DFT results

## CNNb2 (space group P-3m1), neutral Nb vacancy (V_Nb), 36 atoms per supercell, pure elements as reference
PET-OMAD-S (machine-learned potential) results
ΔEf: 4.44 eV

## LiNaNbO6Ta (space group R3)
revPBE results
computed VBM–CBM gap: 3.13 eV

## Pd4Se (space group P-42_1c), (0 0 1)-oriented surface, 11.3 Å thick film
PBEsol results
γ_surf: 1.42 J m⁻²

## lautite (CuAsS) (space group Pnma), Te substituting for S, 1 in 8
PBE results
N(E) within ~0.4 eV of EF: 0.127 states/eV per atom

## TiGeSi (space group F222), (110) surface, 6.4 Å film
PET-MAD-S 1.6 (machine-learned potential) results
γ_surf: 1.62 J m⁻²

## MoSTe3W (space group P-3m1), neutral W vacancy (V_W), 36-atom supercell
LDA results
maximum local spin moment: 0.000 μ_B

## B2Mo2P2TaW3 (space group Pm)
PBE results
N(E) within ~0.4 eV of EF: 0.524 states/eV per atom

## Ge2TeSe, sheet
r2SCAN results
valence band maximum below the vacuum level: 4.44 eV

## Al4CuRu (space group P4/mmm), neutral Ru vacancy (V_Ru), 24-atom supercell
optB88-vdW results
N(E) within ~0.4 eV of EF: 0.421 states/eV per atom

## BaO6SrTi2 (space group Cm), neutral Ti vacancy (V_Ti) (site 1 of 2), 30-atom supercell
PBEsol results
M_tot per cell: 4 μ_B
maximum local spin moment: 0.578 μ_B

## AgBr2Cu (space group R3m), (11-20)-oriented surface, 8.4 Å thick film
PBEsol results
valence band maximum below the vacuum level: 5.27 eV

## O2PbSn, two-dimensional structure
rSCAN results
valence band maximum below the vacuum level: 4.89 eV

## C49 TiSi2 (space group Cmcm), Hf substituting for Ti, 10% Hf
LDA results
N(E) within ~0.4 eV of EF: 0.297 states/eV per atom

## MoTi (space group Pm-3m), (1 1 0)-oriented surface, 6.6 Å thick film
EAM (force field) results
γ_surf: 1.70 J m⁻²

## Hf3Si3N8 (space group R3), neutral N vacancy (next to 2 Si), 28-atom cell
PBEsol results
M_tot per cell: 1 μ_B
maximum local spin moment: 0.220 μ_B

## BaC4N4S4Sr (space group C2)
PBEsol results
bulk modulus B0: 22 GPa